Simulation summary

* α-cristobalite SiO2(101) with 4.9 single silanols per nm², surface O atom (bonded to H, and to Ge of the adsorbate; accepting an H bond from O, donating an H bond to O; 0.6 Å above the adsorbate-free surface's top heavy atom) beside reacted GeH2 (turned into GeH3O (with OH from the slab, on Si)), coverage 0.61 per nm²: HSE06 ΔSCF on r2SCAN+rVV10 geometries (remark: its lab check passed, but had no case like this; other products may be lower) core-level O 1s binding energy (from the vacuum level of the adsorbate-free surface, calibrated to one measured line) 537.56 eV, core-level O 1s binding-energy shift (relative to the substrate's own line) -0.39 eV